We ran HSE06 (partly with r2SCAN force constants) + T-matrix and Boltzmann transport on a vanadium-for-Si substitution in 3C-SiC (charge state +1, free-carrier scattering neglected, defect concentration 1 × 10²⁰ cm⁻³) (remark: the same calculation in r2SCAN missed its lab check on dopants that give free carriers; the defect's scattering is probably a little low; may not be converged in the phonon mesh; from a small supercell, whose images affect the defect strongly) and found that its decrease in the lattice contribution to the thermal conductivity at 300 K is 45 % and its thermal resistivity increment ΔW (300 K) is 1.5 m K/kW.